compound  symmetry  functional  enthalpy of mixing ΔH_mix from the R3m end members MgCdTe2 and MgZnTe2 [meV atom⁻¹]
CdZnMg2Te4  #6  revPBE  2.190